{"formula": "GaAl3As2Sb2", "sg": "P-4m2", "case": "neutral antimony vacancy, 32-atom simulation cell", "xc": "HSE", "remark": "doubtful: a missing or small moment may come from starting with too little spin, or none", "calculated energy separation between the highest filled and lowest empty states [eV]": 0.000, "net magnetic moment of the simulation cell (spin only) [μ_B]": 0.000, "max. atomic spin moment ms [μ_B]": 0.000}
{"formula": "2H beta-CuCNS", "case": "vanadium substitutional on copper, 1/8 substitution", "xc": "N12-SX", "calculated energy separation between the highest filled and lowest empty states [eV]": 0.429, "net magnetic moment of the simulation cell (spin only) [μ_B]": 4, "max. atomic spin moment ms [μ_B]": 2.713}
{"formula": "KLi6BiO6", "sg": "R-3m", "xc": "DD-RSH-CAM", "calculated energy separation between the highest filled and lowest empty states [eV]": 4.583}
{"formula": "SrMg2H6", "sg": "P4/mmm", "case": "neutral H vacancy (site 3 of 3), 72-atom cell", "xc": "GW (G0W0@r²SCAN)", "calculated energy separation between the highest filled and lowest empty states [eV]": 2.284}
{"formula": "gallium monosulfide", "sg": "R-3m", "case": "tungsten substitutional on gallium, 1/14 substitution", "xc": "HSE06+D3(BJ)", "calculated energy separation between the highest filled and lowest empty states [eV]": 0.879, "net magnetic moment of the simulation cell (spin only) [μ_B]": 1, "max. atomic spin moment ms [μ_B]": 0.695}
{"formula": "ordered MoSe0.75Te1.25", "sg": "Pm", "case": "neutral molybdenum vacancy (site 2 of 4), 24-atom simulation cell", "xc": "rev-vdW-DF2", "calculated energy separation between the highest filled and lowest empty states [eV]": 0.000}
{"formula": "Hg3ZnSe2Te2", "sg": "R3m", "xc": "HISS", "calculated energy separation between the highest filled and lowest empty states [eV]": 0.163}
{"formula": "Li6Nb2PO6", "sg": "P1", "case": "two solute atoms far from each other", "xc": "HISS", "calculated energy separation between the highest filled and lowest empty states [eV]": 1.493}
{"formula": "TiPdSi", "sg": "Pnma", "case": "bismuth substitutional on titanium, 1/8 substitution", "xc": "HSE", "calculated energy separation between the highest filled and lowest empty states [eV]": 0.000}
{"formula": "PtGeTe", "sg": "P2_13", "case": "neutral germanium interstitial, 24-atom simulation cell", "xc": "HSE", "calculated energy separation between the highest filled and lowest empty states [eV]": 0.000}
{"formula": "niobium diarsenide", "sg": "C2/m", "case": "lithium substitutional on arsenic (8-fold site), 1/24 substitution", "xc": "HSE", "calculated energy separation between the highest filled and lowest empty states [eV]": 0.000}
{"formula": "MgCd3Zn2O6", "sg": "Pm", "case": "copper substitutional on zinc (site 1 of 2), 1/4 substitution", "xc": "OFR2", "calculated energy separation between the highest filled and lowest empty states [eV]": 0.000}
{"formula": "HgZnSeTe", "sg": "P3m1", "xc": "GGA-PBEsol", "calculated energy separation between the highest filled and lowest empty states [eV]": 0.000}
{"formula": "Fe4TiSi3", "sg": "P4/mmm", "case": "neutral silicon vacancy (site 3 of 3), 32-atom simulation cell", "xc": "SG4", "calculated energy separation between the highest filled and lowest empty states [eV]": 0.000}
{"formula": "ilmenite-type zinc tin trioxide", "sg": "R-3", "case": "carbon substitutional on zinc, 1/8 substitution", "xc": "PBE0", "calculated energy separation between the highest filled and lowest empty states [eV]": 2.241}
{"formula": "BaMgSi", "sg": "Pnma", "case": "copper substitutional on magnesium, 1/8 substitution", "xc": "r²SCAN", "remark": "doubtful: it relaxed to a cell whose proportions differ from the given one's by over 8%", "calculated energy separation between the highest filled and lowest empty states [eV]": 0.000}
{"formula": "Al2BiSbO8", "sg": "Cmmm", "xc": "r²SCANh", "calculated energy separation between the highest filled and lowest empty states [eV]": 1.869}
{"formula": "CoB2SnO6", "sg": "R-3", "case": "nitrogen substitutional on oxygen, 1/18 substitution", "xc": "GW (G0W0@r²SCAN)", "calculated energy separation between the highest filled and lowest empty states [eV]": 2.422}
{"formula": "Zr2SnS6", "sg": "P-3m1", "case": "neutral tin on the sulfur site (site 2 of 3), 36-atom simulation cell", "xc": "r²SCAN+D3(BJ)", "calculated energy separation between the highest filled and lowest empty states [eV]": 0.128}
{"formula": "In2GaAl3N6", "sg": "R3", "case": "neutral indium vacancy (site 1 of 2), 48-atom simulation cell", "xc": "HSE", "calculated energy separation between the highest filled and lowest empty states [eV]": 0.971, "net magnetic moment of the simulation cell (spin only) [μ_B]": 3, "max. atomic spin moment ms [μ_B]": 0.586}
{"formula": "HfH2Se2", "sg": "P-1", "case": "neutral selenium vacancy, 35-atom simulation cell", "xc": "HSE", "calculated energy separation between the highest filled and lowest empty states [eV]": 0.000}
{"formula": "CsFeF4", "sg": "P4/nmm", "case": "rubidium substitutional on cesium (site 2 of 2), 1/4 substitution", "xc": "GGA-PBEsol", "remark": "not the ground state", "calculated energy separation between the highest filled and lowest empty states [eV]": 0.044}
{"formula": "In8P3As5", "sg": "P3m1", "case": "neutral As vacancy (site 4 of 5), 48-atom cell", "xc": "HSE03", "calculated energy separation between the highest filled and lowest empty states [eV]": 0.000, "max. atomic spin moment ms [μ_B]": 0.072}
{"formula": "In6NPAs4", "sg": "Pm", "case": "neutral arsenic vacancy (site 2 of 4), 24-atom simulation cell", "xc": "GGA-PBEsol", "calculated energy separation between the highest filled and lowest empty states [eV]": 0.000}
{"formula": "RbGaBr6", "sg": "P1", "case": "sulfur substitutional on bromine (site 3 of 6), 1/18 substitution", "xc": "DD-r²SCANH", "calculated energy separation between the highest filled and lowest empty states [eV]": 4.100, "net magnetic moment of the simulation cell (spin only) [μ_B]": 1, "max. atomic spin moment ms [μ_B]": 0.512}
{"formula": "InGa5As5Sb", "sg": "Pm", "xc": "vdW-DF3-opt1", "remark": "doubtful: the k-points may have missed a band edge, or a crossing of bands", "calculated energy separation between the highest filled and lowest empty states [eV]": 0.102}
{"formula": "ordered Hg0.75Zn0.25Te", "sg": "R3m", "xc": "r²SCAN", "calculated energy separation between the highest filled and lowest empty states [eV]": 0.000}
{"formula": "CsHS2O7", "sg": "P-1", "case": "phosphorus substitutional on oxygen (site 7 of 7), 1/28 substitution", "xc": "N12-SX", "calculated energy separation between the highest filled and lowest empty states [eV]": 2.758, "net magnetic moment of the simulation cell (spin only) [μ_B]": 1, "max. atomic spin moment ms [μ_B]": 0.426}
{"formula": "hexagonal tungsten silicide", "case": "gadolinium substitutional on tungsten, 1/9 substitution", "xc": "GGA-PBEsol", "calculated energy separation between the highest filled and lowest empty states [eV]": 0.000}
{"formula": "InGa3Al4P8", "sg": "R3m", "case": "germanium substitutional on aluminum (site 2 of 4), 1/12 substitution", "xc": "HSE", "calculated energy separation between the highest filled and lowest empty states [eV]": 0.000}
{"formula": "InAl5N4As2", "sg": "R3", "case": "Zn substituting for Al (site 2 of 3), 1 in 10", "xc": "DD-RSH-CAM", "calculated energy separation between the highest filled and lowest empty states [eV]": 0.000, "max. atomic spin moment ms [μ_B]": 0.201}
{"formula": "Rb2NaMnH6", "sg": "P-3m1", "case": "neutral Mn vacancy, 60-atom cell", "xc": "HISS", "calculated energy separation between the highest filled and lowest empty states [eV]": 2.351, "net magnetic moment of the simulation cell (spin only) [μ_B]": 13}